Relaxed structures from a DFT study of an O vacancy near the interface of amorphous SiO2 on β-Ga2O3(010)

They can include metastable forms and reference structures, such as a clean host or a free molecule. Learned potentials proposed many of the starting structures, and made any amorphous part.

A periodic cell (Ga128O351Si80), relaxed in HSE06:
559
Lattice="9.5114 11.2917 0 -14.9839 11.2917 0 0 0 24.9266" pbc="T T T"
O -1.531 14.408 0.122
O 1.25 3.133 0.153
O -6.255 16.428 0.321
O -3.506 5.145 0.363
O -5.056 14.029 0.425
Ga -5.203 18.033 0.424
O -2.315 2.743 0.491
Ga -5.526 5.106 0.53
Ga -2.448 6.723 0.473
O -4.622 10.501 0.517
Ga -8.258 16.434 0.523
Ga 0.228 4.545 0.627
O 7.653 10.529 0.558
Ga -2.535 15.839 0.577
Ga -10.885 12.172 0.678
Ga 1.374 12.218 0.685
O -9.724 15.49 0.743
O -7.653 7.038 0.773
O 4.6 7.048 0.805
O -3.827 8.071 0.772
O -8.236 9.616 0.799
O 3.97 9.616 0.808
O -8.869 12.627 0.81
O 3.379 12.653 0.833
O 2.516 15.471 0.782
O -6.572 19.378 0.766
O 1.131 6.11 0.9
O -1.617 17.387 0.891
O -2.345 20.05 0.925
O 0.574 8.794 0.988
Ga -6.655 10.39 0.982
Ga 5.555 10.383 0.99
Ga -2.153 11.228 1.004
Ga -14.43 11.254 1.046
O -12.777 11.958 1.041
O -0.52 11.972 1.021
Ga 2.888 6.417 1.232
Ga 0.14 17.712 1.209
O -4.266 18.089 2.021
O -1.492 6.816 2.053
O -0.705 4.129 2.213
Ga 0.416 7.455 2.217
Ga 2.888 9.547 2.231
Ga -9.315 9.555 2.225
O -2.229 9.801 2.19
O -3.465 15.419 2.173
Ga -2.347 18.748 2.187
O -4.989 21.099 2.199
O -5.332 5.905 2.278
O -2.733 12.474 2.313
Ga -10.524 15.117 2.26
Ga 1.717 15.132 2.305
O -8.062 17.2 2.28
O 0.003 1.203 2.354
Ga -2.49 3.413 2.424
Ga -6.592 7.222 2.389
Ga 5.662 7.224 2.418
O -5.899 8.938 2.357
O 6.332 8.947 2.36
O -10.463 10.941 2.357
O 1.786 10.968 2.367
Ga -7.895 12.83 2.394
Ga 4.354 12.842 2.416
O -11.196 13.413 2.357
O 1.04 13.427 2.374
O -7.15 14.516 2.37
O 5.103 14.525 2.4
Ga -5.24 14.695 2.386
O 3.173 5.136 2.509
O -9.839 7.739 2.473
O 2.438 7.713 2.525
Ga -3.968 9.075 2.484
O -6.621 11.492 2.499
O 5.612 11.492 2.504
Ga -13.083 13.054 2.51
Ga -0.852 13.062 2.479
O 0.426 16.445 2.5
Ga -6.721 20.379 2.49
O -2.996 4.832 3.741
Ga -2.347 6.569 3.709
Ga -1.083 9.937 3.711
Ga -2.471 15.593 3.743
Ga -7.747 15.866 3.749
O -5.751 16.111 3.731
Ga -5.118 17.857 3.682
Ga -3.831 21.221 3.705
Ga -1.015 0.89 3.821
Ga 0.299 4.292 3.773
Ga -5.008 4.584 3.755
O 0.032 8.499 3.788
O -8.273 9.638 3.832
O 3.957 9.643 3.836
Ga -3.749 12.182 3.784
O -4.961 13.553 3.825
O -9.566 15.28 3.847
O -1.872 17.341 3.837
O -6.393 19.174 3.847
O -2.729 19.775 3.769
O -2.227 2.262 3.854
O 1.551 2.963 3.889
O 0.882 6.049 3.858
O -7.533 6.946 3.915
O 4.731 6.934 3.944
O -3.618 7.891 3.853
Ga -6.454 10.218 3.933
Ga 5.776 10.223 3.939
O -4.417 10.437 3.866
O 7.813 10.44 3.877
O -12.706 11.674 3.902
O -0.462 11.693 3.896
Ga -10.678 11.954 3.894
Ga 1.569 11.977 3.895
O -8.863 12.592 3.92
O 3.381 12.612 3.936
O -1.216 14.265 3.851
O 2.678 15.291 3.886
Ga 2.877 6.327 4.018
Ga 0.126 17.618 4.001
O -0.681 4.036 5.306
O -5.237 5.708 5.334
O -1.441 6.719 5.307
Ga -9.259 9.374 5.349
O -2.044 9.711 5.305
O -2.788 12.379 5.346
Ga -0.956 12.995 5.349
O -7.231 14.469 5.344
O -3.448 15.334 5.284
O -4.212 18.004 5.285
Ga -2.382 18.629 5.334
O -4.806 20.977 5.288
O -0.049 1.076 5.375
Ga -2.517 3.441 5.374
Ga -6.475 7.054 5.423
Ga 0.381 7.342 5.355
O -9.903 7.618 5.399
O 2.359 7.625 5.423
O -5.884 8.833 5.368
O 6.344 8.834 5.379
Ga -3.881 9.092 5.382
Ga 2.984 9.388 5.361
O -10.497 10.72 5.396
O 1.741 10.737 5.402
Ga -7.861 12.726 5.445
Ga 4.402 12.748 5.446
Ga -13.192 12.967 5.407
O -11.217 13.256 5.362
O 1.025 13.273 5.382
O 5.025 14.49 5.354
Ga -5.275 14.721 5.352
Ga -10.599 15.018 5.353
Ga 1.665 15.036 5.414
O 0.419 16.394 5.443
O -7.98 16.977 5.353
Ga -6.64 20.379 5.387
O 3.167 5.107 5.463
Ga 5.783 7.046 5.453
O -6.643 11.355 5.452
O 5.596 11.358 5.455
O -2.284 2.184 6.823
Ga 0.362 4.196 6.811
Ga -5.018 4.491 6.847
O -3.023 4.728 6.811
Ga -2.439 6.491 6.844
O -3.639 7.885 6.838
O -5.018 13.484 6.817
O -1.206 14.155 6.833
Ga -2.431 15.515 6.8
O -5.786 16.006 6.821
Ga -5.213 17.778 6.821
O -6.44 19.145 6.839
Ga -3.808 21.134 6.835
Ga -1.05 0.844 6.894
O 1.557 2.821 6.901
O 0.927 5.965 6.912
O -7.468 6.841 6.95
O 0.129 8.457 6.91
O -8.268 9.524 6.898
O 3.963 9.546 6.917
Ga -1.048 9.854 6.857
Ga -6.433 10.121 6.906
Ga 5.809 10.122 6.912
O -4.408 10.389 6.883
O 7.829 10.38 6.889
O -12.697 11.599 6.87
O -0.443 11.634 6.897
Ga -10.729 11.848 6.944
Ga 1.534 11.893 6.924
Ga -3.786 12.143 6.864
O -8.912 12.463 6.93
O 3.349 12.483 6.929
O -9.611 15.171 6.904
Ga -7.77 15.744 6.854
O -1.843 17.265 6.882
O -2.635 19.733 6.893
Ga 2.925 6.263 6.997
O 4.791 6.851 6.984
O 2.646 15.197 6.965
Ga 0.176 17.538 6.968
Ga -2.514 3.309 8.325
O -0.709 3.973 8.277
Ga -3.896 9.073 8.337
Ga -0.957 12.949 8.287
O -7.275 14.336 8.332
O 5.001 14.36 8.325
Ga -5.272 14.602 8.323
O -3.429 15.228 8.308
Ga -6.655 20.35 8.347
O -0.026 0.961 8.408
O -5.154 5.665 8.372
O -1.475 6.637 8.415
Ga 0.391 7.225 8.442
O -9.9 7.557 8.405
O 2.373 7.563 8.428
O -5.911 8.803 8.388
O 6.338 8.81 8.422
Ga -9.27 9.309 8.436
O -2.043 9.62 8.395
O -6.7 11.317 8.432
O 5.568 11.318 8.418
O -2.764 12.269 8.39
Ga -13.193 12.855 8.42
O -11.234 13.187 8.431
O -7.99 16.895 8.437
O -4.247 17.895 8.39
Ga -2.393 18.499 8.417
O -4.82 20.863 8.353
O 3.223 5.062 8.495
Ga -6.422 6.988 8.483
Ga 5.811 7.009 8.526
Ga 2.956 9.329 8.453
O -10.483 10.669 8.475
O 1.732 10.709 8.481
Ga -7.994 12.624 8.505
Ga 4.314 12.649 8.479
O 1.024 13.255 8.461
Ga -10.589 14.943 8.46
O 0.418 16.343 8.455
Ga 1.714 15.044 8.593
O -2.951 4.565 9.735
O -5.719 15.864 9.719
O -2.14 2.083 9.832
O 1.429 2.829 9.807
Ga 0.232 4.201 9.798
O -3.739 7.802 9.756
Ga -6.443 10.096 9.837
O -12.702 11.398 9.802
O -1.287 14.029 9.799
Ga -2.439 15.444 9.817
O -6.467 19.084 9.796
Ga -4.891 4.35 9.864
O 0.957 5.877 9.935
Ga -2.551 6.379 9.889
Ga 5.802 10.149 9.872
O -4.437 10.359 9.869
O 7.825 10.369 9.918
Ga -3.73 12.043 9.945
O -4.9 13.404 9.856
Ga -7.694 15.646 9.883
O -1.826 17.159 9.905
Ga -5.282 17.668 9.899
Ga -3.818 20.975 9.898
Ga -0.914 0.762 10.004
Ga 2.961 6.187 10.034
O -7.46 6.868 9.974
O 4.799 6.923 10.039
O -0.018 8.216 10.03
O -8.283 9.568 9.967
O 3.938 9.601 9.977
Ga -1.064 9.678 9.954
O -0.46 11.456 9.973
Ga -10.877 11.829 10.042
Ga 1.465 11.956 9.96
O 3.283 12.474 10.004
O -9.5 15.024 9.971
Ga 0.162 17.557 9.951
O -2.843 19.456 10.016
O -9.006 12.376 10.057
O 2.78 15.387 10.062
O -7.125 14.419 11.21
O 5.117 14.378 11.224
Ga -2.532 3.178 11.29
O -9.858 7.548 11.291
Ga -4.122 8.755 11.294
Ga -0.958 12.91 11.254
O -11.501 13.199 11.347
Ga -5.247 14.566 11.293
O 0.763 16.345 11.34
Ga -6.816 20.126 11.305
O -0.737 3.921 11.38
O -5.023 5.712 11.376
Ga -6.941 5.752 11.356
O 2.449 7.491 11.356
O -2.348 9.574 11.393
O 0.882 13.135 11.401
O -3.354 15.104 11.408
O -5.043 20.946 11.367
O 3.776 5.033 11.476
O 6.295 9.132 11.519
O -5.949 9.188 11.502
O 5.439 11.412 11.461
Ga 4.252 12.833 11.55
Ga -7.962 12.857 11.516
O -7.915 17.009 11.501
O 0.178 0.928 11.575
Ga 1.701 2.378 11.612
Ga 0.634 7.121 11.65
Ga -9.179 9.196 11.555
Ga 3.055 9.196 11.571
O -6.838 11.446 11.56
O -2.669 12.108 11.59
Ga -10.448 14.662 11.563
Ga -2.132 18.435 11.624
O -2.423 6.194 11.693
Ga 5.26 6.259 11.686
O -5.238 17.305 11.708
O 1.592 10.334 11.811
O -10.636 10.396 11.77
Ga 0.758 14.782 12.165
Si -14.427 10.874 12.448
Si -3.856 6.251 12.468
Si -2.259 10.763 12.493
O -1.057 14.442 12.517
Si -6.638 17.531 12.508
Si -6.699 10.171 12.594
Si 5.554 10.184 12.568
Si 0.337 4.075 12.68
O 0.671 5.62 12.739
O -0.035 8.444 12.721
O -9.242 13.474 12.704
O -2.129 16.959 12.745
O -2.751 19.776 12.694
O -4.152 7.78 12.823
Si -2.4 15.407 12.753
O -6.823 19.084 12.799
O -2.398 2.308 12.883
O -0.715 11.03 12.873
O -5.198 13.724 12.911
O -8.12 9.575 12.972
O 4.133 9.608 12.959
Si -11.697 9.938 12.976
Si 0.53 9.904 12.988
O -12.916 11.047 12.953
O 3.203 12.831 12.994
O -7.156 6.284 13.112
O 4.943 6.739 13.378
O -5.96 21.811 13.602
O -3.235 10.472 13.7
O 1.931 15.051 13.69
O -3.785 5.308 13.768
O -5.836 10.628 13.85
O 6.426 10.684 13.799
O -10.144 15.423 13.814
O -6.611 16.648 13.85
O -0.275 3.384 14.01
O -3.059 14.726 14.053
Si 3.047 13.834 14.196
Si -9.233 14.13 14.205
Si -1.664 2.566 14.275
Si -4.442 13.912 14.303
Si 1.854 16.683 14.308
Si 4.552 5.637 14.465
O -11.087 9.947 14.474
O 1.032 9.97 14.521
Si 7.802 10.902 14.605
O 4.417 14.527 14.599
Si -4.477 10.901 14.666
O -7.759 14.471 14.683
O 0.315 16.799 14.813
O 2.995 5.57 14.916
O -1.447 1.141 15.029
Si -3.912 4.267 14.983
O -4.241 12.455 15.007
Si -6.653 15.595 15.064
O -2.552 3.479 15.26
O -9.928 13.215 15.316
O -5.276 14.834 15.329
O 2.352 13.135 15.447
O -6.661 5.435 15.547
O -1.392 18.759 15.59
O 1.234 7.5 15.657
O -9.397 17.052 15.685
Si -10.946 9.086 15.831
Si 1.236 9.122 15.879
O 7.697 9.921 15.868
O -4.549 9.959 15.958
Si 2.256 6.326 16.146
Si -0.359 17.594 16.072
O -4.266 4.99 16.375
O -5.157 7.416 16.387
O 5.171 9.051 16.416
O -7.033 16.309 16.447
O -9.549 9.527 16.506
O 2.669 9.549 16.486
Si -5.569 5.892 16.645
O -7.035 9.228 16.62
O -8.611 7.08 16.747
Si -5.465 8.933 16.803
Si 6.736 9.014 16.793
Si -8.262 17.288 16.797
O -7.71 18.792 16.754
O 3.494 7.078 16.863
O -12.084 9.462 16.916
Si -10.319 13.363 16.88
O 0.139 9.528 16.995
O -11.842 12.853 16.993
Si 1.923 13.32 16.977
O 0.408 12.783 17.08
O -1.056 16.534 17.105
O 1.557 5.256 17.161
Si -8.407 8.631 17.19
Si 3.808 8.633 17.157
O -10.203 14.913 17.352
O 1.991 14.879 17.415
O -9.368 12.503 17.869
O 2.893 12.497 17.973
O -6.105 5.616 18.151
O 0.853 1.919 18.284
O 6.716 9.545 18.297
O -1.895 13.182 18.327
O -8.82 16.908 18.27
O -1.671 2.195 18.405
O -5.196 9.061 18.37
Si -12.61 12.716 18.407
O -4.435 13.403 18.378
Si -12.267 9.68 18.513
O -3.417 10.962 18.461
O 8.842 11.024 18.52
Si -0.372 12.701 18.491
O -6.987 13.269 18.516
O 5.292 13.308 18.543
Si -0.007 9.701 18.598
Si -1.614 16.74 18.637
Si 1.089 5.479 18.715
Si -9.685 15.631 18.732
Si 2.574 15.65 18.731
O -3.219 16.606 18.722
O -0.517 5.422 18.833
O -8.549 8.613 18.805
O 3.728 8.689 18.781
Si -0.459 1.281 18.939
O -12.664 11.19 18.864
Si -3.219 12.503 18.92
O -1.153 18.249 18.933
O 1.632 6.96 19.015
O -1.16 8.678 19.046
O -0.436 11.191 19.005
O -3.941 19.986 18.951
Si -8.465 13.013 19.122
Si 3.825 13.055 19.176
Si -5.701 13.936 19.22
Si -2.944 2.7 19.252
Si 7.809 10.06 19.329
O -5.564 15.537 19.326
O -2.843 4.304 19.393
O -10.942 9.43 19.405
O 1.347 9.454 19.438
Si -4.364 9.985 19.36
O -11.838 13.628 19.484
O 0.41 13.645 19.53
Si -9.909 8.206 19.596
Si 2.397 8.24 19.607
O -8.905 14.504 19.589
O 3.391 14.562 19.603
O -10.877 16.087 19.709
O 1.406 16.119 19.734
O 1.619 4.43 19.84
O -1.081 15.748 19.808
Si -4.39 16.522 19.838
Si -1.696 5.307 19.93
O -6.406 20.097 19.944
O -5.105 17.93 20.044
Si -4.933 19.51 20.111
O -2.434 6.708 20.15
Si 3.013 3.737 20.294
Si -2.099 8.265 20.273
O -3.492 9.037 20.299
O -5.325 10.849 20.323
Si 0.299 15.065 20.308
O -8.578 11.983 20.352
O 3.73 12.043 20.418
O 7.049 10.852 20.498
O -0.509 1.27 20.575
O -3.299 12.455 20.554
O -5.698 13.399 20.748
O 6.58 13.427 20.766
O -9.621 7.816 21.119
O 2.717 7.877 21.129
Si -4.791 12.133 21.183
Si 7.533 12.212 21.244
O -3.724 16.137 21.279
O -1.013 4.92 21.362
O -4.348 19.988 21.534
O -1.383 8.648 21.665
Si -9.241 11.659 21.804
Si 3.027 11.713 21.843
O -10.756 12.201 21.822
O 1.511 12.254 21.835
O -11.736 14.673 21.853
O 0.509 14.724 21.873
O -9.033 10.094 22.132
O 3.242 10.151 22.178
Si -9.386 8.57 22.523
Si 2.878 8.626 22.541
O -4.888 11.86 22.721
Si -3.884 15.525 22.748
Si -1.139 4.251 22.807
O 7.413 12.003 22.785
Si -11.541 13.286 22.762
Si 0.703 13.326 22.77
O -0.201 2.945 22.875
O -8.433 12.482 22.934
O -3.003 14.177 22.852
O -5.464 15.147 22.935
O -2.71 3.831 22.981
O 3.815 12.55 22.973
O -13.07 12.755 22.984
O -0.825 12.772 22.955
Si -4.674 20.035 23.096
O -8.146 7.741 23.211
Si -1.859 8.737 23.189
O 4.091 7.785 23.26
O -10.704 8.409 23.442
O 1.531 8.47 23.421
O -3.405 9.313 23.367
O -6.197 20.648 23.354
O -4.718 18.578 23.739
O -1.893 7.281 23.822
Si -1.976 13.415 23.845
O -3.587 20.98 23.815
Si 0.787 2.143 23.877
O -5.877 6.251 24.038
O -0.853 9.717 23.986
O -3.591 16.338 24.12
O -8.601 17.614 24.056
O -0.89 5.022 24.213
Si -6.944 7.423 24.211
O -10.89 13.47 24.195
O 1.33 13.517 24.211
Si 5.295 7.471 24.251
O -6.002 8.79 24.281
O 6.218 8.857 24.341
Si -11.577 9.413 24.427
Ga -4.78 12.251 24.449
Si -7.973 12.851 24.395
Si 4.289 12.879 24.433
O -7.492 14.423 24.361
O 4.772 14.451 24.422
Si -5.994 15.023 24.429
O -0.137 0.934 24.548
Si -3.231 3.744 24.48
Si 0.724 9.457 24.473
O -10.73 10.745 24.474
O 1.546 10.803 24.469
O -2.882 12.182 24.504
Ga 7.476 12.278 24.527
Si -4.43 9.099 24.567
Si -7.176 20.429 24.588
O -6.642 11.944 24.757
O 5.605 11.948 24.78
